DFT results

PBE+D3(BJ) run on InGaSe2 (space group P3m1, trigonal), -0.75% equibiaxial strain in (0001) finished: hole effective mass mh* harmonically averaged over directions = 0.200 m_e, total energy per atom referenced to zero strain = 1.022 meV atom⁻¹, mean in-plane normal stress in the tension-positive convention = -0.709 GPa